Calculated properties

| Crystal | Case | Method | Remark | Result |
|---|---|---|---|---|
| gaseous CH3CH(CH3)CH3 | 10 Pa in 100 Pa of N2 | unimolecular rate theory on ωB97M-V//PBE0-D3(BJ) | this method missed its lab check on main-group rates; faster routes may be missing | log10 of an upper bound on the total one-step unimolecular decomposition rate in s⁻¹ (100 °C) -31.5; log10 of an upper bound on the total one-step unimolecular decomposition rate in s⁻¹ (200 °C) -20.7; log10 of an upper bound on the total one-step unimolecular decomposition rate in s⁻¹ (300 °C) -13.6; log10 of an upper bound on the total one-step unimolecular decomposition rate in s⁻¹ (400 °C) -8.6; temperature at which an upper bound on the total one-step unimolecular decomposition rate reaches 0.01 s⁻¹ 605 °C |
| gaseous Ru(MeCp)2 | 10 Pa in 100 Pa of N2 | unimolecular rate theory on ωB97M(2)//PBE0-D3(BJ) | the same calculation in ωB97M-V missed its lab check on main-group rates | log10 of an upper bound on the total one-step unimolecular decomposition rate in s⁻¹ (100 °C) -37.4; log10 of an upper bound on the total one-step unimolecular decomposition rate in s⁻¹ (200 °C) -25.9; log10 of an upper bound on the total one-step unimolecular decomposition rate in s⁻¹ (300 °C) -18.4; log10 of an upper bound on the total one-step unimolecular decomposition rate in s⁻¹ (400 °C) -13.2; temperature at which an upper bound on the total one-step unimolecular decomposition rate reaches 0.01 s⁻¹ 790 °C |
| gaseous Hhfac | 10 Pa in 100 Pa of N2, Hhfac: hexafluoroacetylacetone (enol), hfac: hexafluoroacetylacetonate | unimolecular rate theory on ωB97M(2)//PBE0-D3(BJ) | the same calculation in ωB97M-V missed its lab check on main-group rates; faster routes may be missing | log10 of an upper bound on the total one-step unimolecular decomposition rate in s⁻¹ (100 °C) -32.3; log10 of an upper bound on the total one-step unimolecular decomposition rate in s⁻¹ (200 °C) -21.0; log10 of an upper bound on the total one-step unimolecular decomposition rate in s⁻¹ (300 °C) -13.7; log10 of an upper bound on the total one-step unimolecular decomposition rate in s⁻¹ (400 °C) -8.5; temperature at which an upper bound on the total one-step unimolecular decomposition rate reaches 0.01 s⁻¹ 590 °C |
| gaseous ZrBr4 | 10 Pa in 100 Pa of N2 | unimolecular rate theory on PBE0-D3(BJ) | the same calculation in ωB97M-V missed its lab check on main-group rates | log10 of an upper bound on the total one-step unimolecular decomposition rate in s⁻¹ (100 °C) -39.3; log10 of an upper bound on the total one-step unimolecular decomposition rate in s⁻¹ (200 °C) -27.4; log10 of an upper bound on the total one-step unimolecular decomposition rate in s⁻¹ (300 °C) -20.0; log10 of an upper bound on the total one-step unimolecular decomposition rate in s⁻¹ (400 °C) -14.9 |
| gaseous Al(acac)Cl2 | 10 Pa in 100 Pa of N2, acac: acetylacetonate | unimolecular rate theory on ωB97M(2)//PBE0-D3(BJ) | the same calculation in ωB97M-V missed its lab check on main-group rates; faster routes may be missing | log10 of an upper bound on the total one-step unimolecular decomposition rate in s⁻¹ (100 °C) -28.7; log10 of an upper bound on the total one-step unimolecular decomposition rate in s⁻¹ (200 °C) -18.2; log10 of an upper bound on the total one-step unimolecular decomposition rate in s⁻¹ (300 °C) -12.3; log10 of an upper bound on the total one-step unimolecular decomposition rate in s⁻¹ (400 °C) -8.3; temperature at which an upper bound on the total one-step unimolecular decomposition rate reaches 0.01 s⁻¹ 660 °C |
| gaseous TiI3 | 10 Pa in 100 Pa of N2 | unimolecular rate theory on ωB97M-V//PBE0-D3(BJ) | this method missed its lab check on main-group rates; unsure, as CCSD(T) disagrees | log10 of an upper bound on the total one-step unimolecular decomposition rate in s⁻¹ (100 °C) -20.8; log10 of an upper bound on the total one-step unimolecular decomposition rate in s⁻¹ (200 °C) -14.0; log10 of an upper bound on the total one-step unimolecular decomposition rate in s⁻¹ (300 °C) -9.6; log10 of an upper bound on the total one-step unimolecular decomposition rate in s⁻¹ (400 °C) -6.5; temperature at which an upper bound on the total one-step unimolecular decomposition rate reaches 0.01 s⁻¹ 650 °C |
| gaseous vtms | 10 Pa in 100 Pa of N2, vtms: vinyltrimethylsilane, SiC5H12 | unimolecular rate theory on CCSD(T)//PBE0-D3(BJ) | the same calculation in ωB97M-V missed its lab check on main-group rates; faster routes may be missing | log10 of an upper bound on the total one-step unimolecular decomposition rate in s⁻¹ (100 °C) -33.8; log10 of an upper bound on the total one-step unimolecular decomposition rate in s⁻¹ (200 °C) -22.7; log10 of an upper bound on the total one-step unimolecular decomposition rate in s⁻¹ (300 °C) -15.4; log10 of an upper bound on the total one-step unimolecular decomposition rate in s⁻¹ (400 °C) -10.4; temperature at which an upper bound on the total one-step unimolecular decomposition rate reaches 0.01 s⁻¹ 675 °C |
| gaseous WO2I | 10 Pa in 100 Pa of N2 | unimolecular rate theory on ωB97M-V//PBE0-D3(BJ) | this method missed its lab check on main-group rates; spin-contaminated | log10 of an upper bound on the total one-step unimolecular decomposition rate in s⁻¹ (100 °C) -31.2; log10 of an upper bound on the total one-step unimolecular decomposition rate in s⁻¹ (200 °C) -22.1; log10 of an upper bound on the total one-step unimolecular decomposition rate in s⁻¹ (300 °C) -16.2; log10 of an upper bound on the total one-step unimolecular decomposition rate in s⁻¹ (400 °C) -12.1 |
| gaseous HCl | 10 Pa in 100 Pa of N2 | unimolecular rate theory on CCSD(T)//PBE0-D3(BJ) | the same calculation in ωB97M-V missed its lab check on main-group rates | log10 of an upper bound on the total one-step unimolecular decomposition rate in s⁻¹ (100 °C) -52.2; log10 of an upper bound on the total one-step unimolecular decomposition rate in s⁻¹ (200 °C) -39.7; log10 of an upper bound on the total one-step unimolecular decomposition rate in s⁻¹ (300 °C) -31.6; log10 of an upper bound on the total one-step unimolecular decomposition rate in s⁻¹ (400 °C) -25.9 |
| gaseous CO2 | 10 Pa in 100 Pa of N2 | unimolecular rate theory on r2SCAN-D4//PBE0-D3(BJ) | the same calculation in ωB97M-V missed its lab check on main-group rates; the fastest channel needs a change of spin, so may be far slower | log10 of an upper bound on the total one-step unimolecular decomposition rate in s⁻¹ (100 °C) -68.5; log10 of an upper bound on the total one-step unimolecular decomposition rate in s⁻¹ (200 °C) -51.8; log10 of an upper bound on the total one-step unimolecular decomposition rate in s⁻¹ (300 °C) -41.0; log10 of an upper bound on the total one-step unimolecular decomposition rate in s⁻¹ (400 °C) -33.4 |
| gaseous cyclo[C(CH2CH3)CH2CH2CH2CH2CH] | 10 Pa in 100 Pa of N2 | unimolecular rate theory on ωB97M(2)//PBE0-D3(BJ) | the same calculation in ωB97M-V missed its lab check on main-group rates; faster routes may be missing | log10 of an upper bound on the total one-step unimolecular decomposition rate in s⁻¹ (100 °C) -24.2; log10 of an upper bound on the total one-step unimolecular decomposition rate in s⁻¹ (200 °C) -16.2; log10 of an upper bound on the total one-step unimolecular decomposition rate in s⁻¹ (300 °C) -10.3; log10 of an upper bound on the total one-step unimolecular decomposition rate in s⁻¹ (400 °C) -6.0; temperature at which an upper bound on the total one-step unimolecular decomposition rate reaches 0.01 s⁻¹ 525 °C |
| gaseous BH2I | 10 Pa in 100 Pa of N2 | unimolecular rate theory on CCSD(T)//PBE0-D3(BJ) | the same calculation in ωB97M-V missed its lab check on main-group rates | log10 of an upper bound on the total one-step unimolecular decomposition rate in s⁻¹ (100 °C) -38.0; log10 of an upper bound on the total one-step unimolecular decomposition rate in s⁻¹ (200 °C) -27.5; log10 of an upper bound on the total one-step unimolecular decomposition rate in s⁻¹ (300 °C) -20.7; log10 of an upper bound on the total one-step unimolecular decomposition rate in s⁻¹ (400 °C) -16.0 |
| gaseous MoI3 | 10 Pa in 100 Pa of N2 | unimolecular rate theory on ωB97M(2)//PBE0-D3(BJ) | the same calculation in ωB97M-V missed its lab check on main-group rates | log10 of an upper bound on the total one-step unimolecular decomposition rate in s⁻¹ (100 °C) -22.1; log10 of an upper bound on the total one-step unimolecular decomposition rate in s⁻¹ (200 °C) -14.9; log10 of an upper bound on the total one-step unimolecular decomposition rate in s⁻¹ (300 °C) -10.3; log10 of an upper bound on the total one-step unimolecular decomposition rate in s⁻¹ (400 °C) -7.2; temperature at which an upper bound on the total one-step unimolecular decomposition rate reaches 0.01 s⁻¹ 685 °C |
| gaseous PtCl2(CO)2 | 10 Pa in 100 Pa of N2 | unimolecular rate theory on r2SCAN-D4//PBE0-D3(BJ) | the same calculation in ωB97M-V missed its lab check on main-group rates | log10 of an upper bound on the total one-step unimolecular decomposition rate in s⁻¹ (100 °C) -8.7; log10 of an upper bound on the total one-step unimolecular decomposition rate in s⁻¹ (200 °C) -3.8; log10 of an upper bound on the total one-step unimolecular decomposition rate in s⁻¹ (300 °C) -0.8; log10 of an upper bound on the total one-step unimolecular decomposition rate in s⁻¹ (400 °C) 1.1; temperature at which an upper bound on the total one-step unimolecular decomposition rate reaches 0.01 s⁻¹ 255 °C |
| gaseous ZrBr3 | 10 Pa in 100 Pa of N2 | unimolecular rate theory on ωB97M(2)//PBE0-D3(BJ) | the same calculation in ωB97M-V missed its lab check on main-group rates; a ground state's spin is unsure | log10 of an upper bound on the total one-step unimolecular decomposition rate in s⁻¹ (100 °C) -47.1; log10 of an upper bound on the total one-step unimolecular decomposition rate in s⁻¹ (200 °C) -34.4; log10 of an upper bound on the total one-step unimolecular decomposition rate in s⁻¹ (300 °C) -26.2; log10 of an upper bound on the total one-step unimolecular decomposition rate in s⁻¹ (400 °C) -20.5 |
| gaseous HN(CH3)2 | 10 Pa in 100 Pa of N2 | unimolecular rate theory on ωB97M-V//PBE0-D3(BJ) | this method missed its lab check on main-group rates | log10 of an upper bound on the total one-step unimolecular decomposition rate in s⁻¹ (100 °C) -28.7; log10 of an upper bound on the total one-step unimolecular decomposition rate in s⁻¹ (200 °C) -18.7; log10 of an upper bound on the total one-step unimolecular decomposition rate in s⁻¹ (300 °C) -12.4; log10 of an upper bound on the total one-step unimolecular decomposition rate in s⁻¹ (400 °C) -8.0; temperature at which an upper bound on the total one-step unimolecular decomposition rate reaches 0.01 s⁻¹ 630 °C |
| gaseous Ru(C2H5)Cp(CO)2 | 10 Pa in 100 Pa of N2 | unimolecular rate theory on r2SCAN-D4//PBE0-D3(BJ) | the same calculation in ωB97M-V missed its lab check on main-group rates | log10 of an upper bound on the total one-step unimolecular decomposition rate in s⁻¹ (100 °C) -6.5; log10 of an upper bound on the total one-step unimolecular decomposition rate in s⁻¹ (200 °C) -1.3; log10 of an upper bound on the total one-step unimolecular decomposition rate in s⁻¹ (300 °C) 2.2; log10 of an upper bound on the total one-step unimolecular decomposition rate in s⁻¹ (400 °C) 4.6; temperature at which an upper bound on the total one-step unimolecular decomposition rate reaches 0.01 s⁻¹ 185 °C |
| gaseous Pt(CH2CHCH2)2 | 10 Pa in 100 Pa of N2 | unimolecular rate theory on PBE0-D3(BJ) | the same calculation in ωB97M-V missed its lab check on main-group rates | log10 of an upper bound on the total one-step unimolecular decomposition rate in s⁻¹ (100 °C) -19.2; log10 of an upper bound on the total one-step unimolecular decomposition rate in s⁻¹ (200 °C) -10.9; log10 of an upper bound on the total one-step unimolecular decomposition rate in s⁻¹ (300 °C) -5.5; log10 of an upper bound on the total one-step unimolecular decomposition rate in s⁻¹ (400 °C) -1.8; temperature at which an upper bound on the total one-step unimolecular decomposition rate reaches 0.01 s⁻¹ 395 °C |
| gaseous CH3CH2CCH | 10 Pa in 100 Pa of N2 | unimolecular rate theory on PBE0-D3(BJ) | the same calculation in ωB97M-V missed its lab check on main-group rates; faster routes may be missing | log10 of an upper bound on the total one-step unimolecular decomposition rate in s⁻¹ (100 °C) -25.6; log10 of an upper bound on the total one-step unimolecular decomposition rate in s⁻¹ (200 °C) -16.3; log10 of an upper bound on the total one-step unimolecular decomposition rate in s⁻¹ (300 °C) -10.3; log10 of an upper bound on the total one-step unimolecular decomposition rate in s⁻¹ (400 °C) -6.2; temperature at which an upper bound on the total one-step unimolecular decomposition rate reaches 0.01 s⁻¹ 555 °C |
| gaseous Pt(MeCp)(CH3)3 | 10 Pa in 100 Pa of N2 | unimolecular rate theory on PBE0-D3(BJ) | the same calculation in ωB97M-V missed its lab check on main-group rates; faster routes may be missing | log10 of an upper bound on the total one-step unimolecular decomposition rate in s⁻¹ (100 °C) -10.7; log10 of an upper bound on the total one-step unimolecular decomposition rate in s⁻¹ (200 °C) -4.4; log10 of an upper bound on the total one-step unimolecular decomposition rate in s⁻¹ (300 °C) -0.4; log10 of an upper bound on the total one-step unimolecular decomposition rate in s⁻¹ (400 °C) 2.5; temperature at which an upper bound on the total one-step unimolecular decomposition rate reaches 0.01 s⁻¹ 255 °C |
| gaseous WBr4 | 10 Pa in 100 Pa of N2 | unimolecular rate theory on CCSD(T)//PBE0-D3(BJ) | the same calculation in ωB97M-V missed its lab check on main-group rates | log10 of an upper bound on the total one-step unimolecular decomposition rate in s⁻¹ (100 °C) -26.1; log10 of an upper bound on the total one-step unimolecular decomposition rate in s⁻¹ (200 °C) -17.4; log10 of an upper bound on the total one-step unimolecular decomposition rate in s⁻¹ (300 °C) -11.9; log10 of an upper bound on the total one-step unimolecular decomposition rate in s⁻¹ (400 °C) -8.2; temperature at which an upper bound on the total one-step unimolecular decomposition rate reaches 0.01 s⁻¹ 700 °C |
| gaseous TaCl4 | 10 Pa in 100 Pa of N2 | unimolecular rate theory on CCSD(T)//PBE0-D3(BJ) | the same calculation in ωB97M-V missed its lab check on main-group rates; a ground state's spin is unsure | log10 of an upper bound on the total one-step unimolecular decomposition rate in s⁻¹ (100 °C) -40.9; log10 of an upper bound on the total one-step unimolecular decomposition rate in s⁻¹ (200 °C) -28.8; log10 of an upper bound on the total one-step unimolecular decomposition rate in s⁻¹ (300 °C) -21.1; log10 of an upper bound on the total one-step unimolecular decomposition rate in s⁻¹ (400 °C) -15.7 |
| gaseous BH2N(CH3)2 | 10 Pa in 100 Pa of N2 | unimolecular rate theory on PBE0-D3(BJ) | the same calculation in ωB97M-V missed its lab check on main-group rates; faster routes may be missing | log10 of an upper bound on the total one-step unimolecular decomposition rate in s⁻¹ (100 °C) -29.9; log10 of an upper bound on the total one-step unimolecular decomposition rate in s⁻¹ (200 °C) -19.3; log10 of an upper bound on the total one-step unimolecular decomposition rate in s⁻¹ (300 °C) -12.5; log10 of an upper bound on the total one-step unimolecular decomposition rate in s⁻¹ (400 °C) -7.7; temperature at which an upper bound on the total one-step unimolecular decomposition rate reaches 0.01 s⁻¹ 585 °C |
| gaseous SiFI3 | 10 Pa in 100 Pa of N2 | unimolecular rate theory on r2SCAN-D4//PBE0-D3(BJ) | the same calculation in ωB97M-V missed its lab check on main-group rates | log10 of an upper bound on the total one-step unimolecular decomposition rate in s⁻¹ (100 °C) -21.9; log10 of an upper bound on the total one-step unimolecular decomposition rate in s⁻¹ (200 °C) -14.3; log10 of an upper bound on the total one-step unimolecular decomposition rate in s⁻¹ (300 °C) -9.5; log10 of an upper bound on the total one-step unimolecular decomposition rate in s⁻¹ (400 °C) -6.3; temperature at which an upper bound on the total one-step unimolecular decomposition rate reaches 0.01 s⁻¹ 610 °C |
| gaseous cyclo[C(CH3)(SiCl3)CHCHCHCH] | 10 Pa in 100 Pa of N2 | unimolecular rate theory on ωB97M-V//PBE0-D3(BJ) | this method missed its lab check on main-group rates; faster routes may be missing | log10 of an upper bound on the total one-step unimolecular decomposition rate in s⁻¹ (100 °C) -21.6; log10 of an upper bound on the total one-step unimolecular decomposition rate in s⁻¹ (200 °C) -12.7; log10 of an upper bound on the total one-step unimolecular decomposition rate in s⁻¹ (300 °C) -6.9; log10 of an upper bound on the total one-step unimolecular decomposition rate in s⁻¹ (400 °C) -2.9; temperature at which an upper bound on the total one-step unimolecular decomposition rate reaches 0.01 s⁻¹ 425 °C |
| gaseous WO2Br2 | 10 Pa in 100 Pa of N2 | unimolecular rate theory on ωB97M(2)//PBE0-D3(BJ) | the same calculation in ωB97M-V missed its lab check on main-group rates | log10 of an upper bound on the total one-step unimolecular decomposition rate in s⁻¹ (100 °C) -37.2; log10 of an upper bound on the total one-step unimolecular decomposition rate in s⁻¹ (200 °C) -26.2; log10 of an upper bound on the total one-step unimolecular decomposition rate in s⁻¹ (300 °C) -19.1; log10 of an upper bound on the total one-step unimolecular decomposition rate in s⁻¹ (400 °C) -14.3 |
| gaseous NbCl3 | 10 Pa in 100 Pa of N2 | unimolecular rate theory on ωB97M-V//PBE0-D3(BJ) | this method missed its lab check on main-group rates | log10 of an upper bound on the total one-step unimolecular decomposition rate in s⁻¹ (100 °C) -44.1; log10 of an upper bound on the total one-step unimolecular decomposition rate in s⁻¹ (200 °C) -32.1; log10 of an upper bound on the total one-step unimolecular decomposition rate in s⁻¹ (300 °C) -24.3; log10 of an upper bound on the total one-step unimolecular decomposition rate in s⁻¹ (400 °C) -18.9 |
| gaseous Si(CH3)3(N(C(CH3)(NCH3))(CH3)) | 10 Pa in 100 Pa of N2 | unimolecular rate theory on ωB97M(2)//PBE0-D3(BJ) | the same calculation in ωB97M-V missed its lab check on main-group rates; faster routes may be missing | log10 of an upper bound on the total one-step unimolecular decomposition rate in s⁻¹ (100 °C) -25.3; log10 of an upper bound on the total one-step unimolecular decomposition rate in s⁻¹ (200 °C) -16.9; log10 of an upper bound on the total one-step unimolecular decomposition rate in s⁻¹ (300 °C) -10.8; log10 of an upper bound on the total one-step unimolecular decomposition rate in s⁻¹ (400 °C) -6.3; temperature at which an upper bound on the total one-step unimolecular decomposition rate reaches 0.01 s⁻¹ 530 °C |
| gaseous Ni(iPr-dad)2 | 10 Pa in 100 Pa of N2, iPr-dad: 1,4-diisopropyl-1,4-diazabutadiene | unimolecular rate theory on ωB97M(2)//PBE0-D3(BJ) | the same calculation in ωB97M-V missed its lab check on main-group rates; the fastest channel needs a change of spin, so may be far slower; a ground state's spin is unsure | log10 of an upper bound on the total one-step unimolecular decomposition rate in s⁻¹ (100 °C) -9.6; log10 of an upper bound on the total one-step unimolecular decomposition rate in s⁻¹ (200 °C) -3.0; log10 of an upper bound on the total one-step unimolecular decomposition rate in s⁻¹ (300 °C) 1.3; log10 of an upper bound on the total one-step unimolecular decomposition rate in s⁻¹ (400 °C) 4.3; temperature at which an upper bound on the total one-step unimolecular decomposition rate reaches 0.01 s⁻¹ 220 °C |
| gaseous cyclo[C(CH3)(SiI3)CHCHCHCH] | 10 Pa in 100 Pa of N2 | unimolecular rate theory on CCSD(T)//PBE0-D3(BJ) | the same calculation in ωB97M-V missed its lab check on main-group rates; faster routes may be missing | log10 of an upper bound on the total one-step unimolecular decomposition rate in s⁻¹ (100 °C) -18.1; log10 of an upper bound on the total one-step unimolecular decomposition rate in s⁻¹ (200 °C) -9.8; log10 of an upper bound on the total one-step unimolecular decomposition rate in s⁻¹ (300 °C) -4.5; log10 of an upper bound on the total one-step unimolecular decomposition rate in s⁻¹ (400 °C) -0.8; temperature at which an upper bound on the total one-step unimolecular decomposition rate reaches 0.01 s⁻¹ 365 °C |
| gaseous Al(N(CH3)2)2(EtCp) | 10 Pa in 100 Pa of N2 | unimolecular rate theory on CCSD(T)//PBE0-D3(BJ) | the same calculation in ωB97M-V missed its lab check on main-group rates | log10 of an upper bound on the total one-step unimolecular decomposition rate in s⁻¹ (100 °C) -10.0; log10 of an upper bound on the total one-step unimolecular decomposition rate in s⁻¹ (200 °C) -5.1; log10 of an upper bound on the total one-step unimolecular decomposition rate in s⁻¹ (300 °C) -1.4; log10 of an upper bound on the total one-step unimolecular decomposition rate in s⁻¹ (400 °C) 1.2; temperature at which an upper bound on the total one-step unimolecular decomposition rate reaches 0.01 s⁻¹ 280 °C |
| gaseous Al(CH2CHCH2)Cl2 | 10 Pa in 100 Pa of N2 | unimolecular rate theory on PBE0-D3(BJ) | the same calculation in ωB97M-V missed its lab check on main-group rates | log10 of an upper bound on the total one-step unimolecular decomposition rate in s⁻¹ (100 °C) -13.7; log10 of an upper bound on the total one-step unimolecular decomposition rate in s⁻¹ (200 °C) -8.1; log10 of an upper bound on the total one-step unimolecular decomposition rate in s⁻¹ (300 °C) -4.4; log10 of an upper bound on the total one-step unimolecular decomposition rate in s⁻¹ (400 °C) -1.6; temperature at which an upper bound on the total one-step unimolecular decomposition rate reaches 0.01 s⁻¹ 385 °C |